First-principles data

An O atom (bonded to 1 In, 1 Ga and 1 Zn; 3.71 Å from the defect) at an O vacancy (charge 0; the missing O was bonded to 3 In; nearest metals In at 1.7 Å, In at 2.1 Å, In at 2.4 Å, Ga at 2.9 Å and Ga at 3.5 Å) in amorphous InGaZnO4 generated with a cooling rate of 3 K/ps was studied in LAK on r2SCAN geometries (remark: such values missed their lab check; a learned potential made the glass), where its C_Q (e²qQ/h) of ¹⁷O equals -4.01 MHz. Within LAK on r2SCAN geometries, an O atom (bonded to 1 Ga and 3 Zn; 2.61 Å from the defect) at an O vacancy holding one H (charge -1; as H on metal; the missing O was bonded to 2 Ga and 1 Zn; nearest metals Ga at 1.8 Å, Zn at 2.0 Å, Ga at 2.4 Å, Zn at 2.5 Å and Zn at 3.1 Å) in amorphous multicomponent oxide with In, Ga and Zn cations in a mole ratio of 1:3:6 (remark: such values missed their lab check; a learned potential made the glass; it may ionize in a larger cell; metals trap two of the electrons, and in HSE06 such forms are almost never as stable as charge +1) is found to have a C_Q (e²qQ/h) of ¹⁷O of 1.77 MHz. An O atom (bonded to 3 In and 1 Ga; 3.19 Å from the defect) at an O vacancy (charge +2; the missing O was bonded to 3 In and 1 Zn; nearest metals In at 2.1 Å, Zn at 2.1 Å, In at 2.3 Å, In at 2.7 Å and In at 3.3 Å) in amorphous multicomponent oxide with In, Ga and Zn cations in a mole ratio of 2:1:2 was studied in HSE06 on r2SCAN geometries (remark: such values missed their lab check; a learned potential made the glass), where its C_Q (e²qQ/h) of ¹⁷O equals -4.45 MHz. Within HSE06 on r2SCAN geometries, an O atom (bonded to 3 In; to 4 In without the defect; 2.24 Å from the defect) at an O vacancy (charge 0; the missing O was bonded to 3 In and 1 Ga; nearest metals In at 1.5 Å, In at 1.9 Å, Ga at 2.4 Å, In at 2.8 Å and Zn at 3.2 Å) in amorphous multicomponent oxide with In, Ga and Zn cations in a mole ratio of 2:1:1 (remark: such values missed their lab check; a learned potential made the glass; includes a lasting rearrangement of the glass) is found to have a C_Q (e²qQ/h) of ¹⁷O of 4.36 MHz. Within DFT (r2SCAN), an O atom (bonded to 1 Ga and 2 Zn; 2.51 Å from the defect) at an O vacancy holding one H (charge +1; as H on metal; the missing O was bonded to 1 In, 2 Ga and 1 Zn; nearest metals Ga at 1.8 Å, Ga at 2.1 Å, In at 2.2 Å, Zn at 2.4 Å and Zn at 3.6 Å) in amorphous multicomponent oxide with In, Ga and Zn cations in a mole ratio of 1:2:1 (remark: such values missed their lab check; a learned potential made the glass) is found to have a C_Q (e²qQ/h) of ¹⁷O of 4.20 MHz and an asymmetry parameter η of the electric field gradient tensor of 0.22. An O atom (bonded to 4 In; 3.29 Å from the defect) at an O vacancy holding two H (charge +2; as one H on metal and a hydroxyl; the missing O was bonded to 3 In; nearest metals In at 1.8 Å, In at 2.2 Å, In at 2.3 Å, In at 3.7 Å and In at 3.7 Å) in amorphous In-Ga-O with In:Ga = 3:1 was studied in DFT (r2SCAN) (remark: such values missed their lab check; a learned potential made the glass), where its C_Q (e²qQ/h) of ¹⁷O equals 2.16 MHz and its asymmetry parameter η of the electric field gradient tensor equals 0.72. Within HSE06 on r2SCAN geometries, an O atom (bonded to 2 In and 2 Zn at 1.98 to 2.40 Å) in amorphous multicomponent oxide with In, Ga and Zn cations in a mole ratio of 4:2:3 (quenched, defect-free, sample ID 4) (remark: such values missed their lab check; a learned potential made the glass) is found to have a C_Q (e²qQ/h) of ¹⁷O of -2.37 MHz. An O atom (neighbours Ga at 1.85 Å (which has 4 O), Ga at 1.87 Å (3 O), Zn at 2.17 Å (6 O); 2.92 Å from the defect) at an O vacancy (charge 0; the missing O was bonded to 2 Ga and 1 Zn; nearest metals Ga at 1.5 Å, Ga at 1.7 Å, Zn at 2.2 Å, Ga at 3.2 Å and Ga at 3.3 Å) in amorphous Ga-Zn oxide (Ga:Zn = 2:1) was studied in LAK on r2SCAN geometries (remark: such values missed their lab check; a learned potential made the glass), where its C_Q (e²qQ/h) of ¹⁷O equals -3.54 MHz and its asymmetry parameter η of the electric field gradient tensor equals 0.64. An O atom (bonded to 3 Ga; 3.51 Å from the defect) at interstitial H (charge -1; as H on metal; nearest metals Zn at 1.7 Å, In at 1.9 Å, Zn at 2.5 Å, Ga at 3.0 Å and In at 3.1 Å) in amorphous multicomponent oxide with In, Ga and Zn cations in a mole ratio of 3:1:1 was studied in DFT (r2SCAN) (remark: such values missed their lab check; a learned potential made the glass; usually not the lowest form at this charge), where its C_Q (e²qQ/h) of ¹⁷O equals 6.08 MHz and its asymmetry parameter η of the electric field gradient tensor equals 0.09. Within r2SCAN with semicore states, an O atom (bonded to 2 In, 1 Ga and 1 Zn at 1.89 to 2.27 Å) in amorphous multicomponent oxide with In, Ga and Zn cations in a mole ratio of 5:1:3 (quenched, defect-free, sample ID 3) (remark: such values missed their lab check; a learned potential made the glass) is found to have a C_Q (e²qQ/h) of ¹⁷O of 2.02 MHz. Within DFT (r2SCAN), an O atom (bonded to 4 Ga at 1.90 to 2.10 Å) in amorphous Ga2O3 (quenched, defect-free, sample ID 1) (remark: such values missed their lab check; a learned potential made the glass) is found to have a C_Q (e²qQ/h) of ¹⁷O of -4.39 MHz and an asymmetry parameter η of the electric field gradient tensor of 0.43. Within r2SCAN with semicore states, an O atom (bonded to 3 In at 2.07 to 2.22 Å) in amorphous In-Zn-O with In:Zn = 5:1 (quenched, defect-free, sample ID 2) (remark: such values missed their lab check; a learned potential made the glass) is found to have a C_Q (e²qQ/h) of ¹⁷O of 4.16 MHz.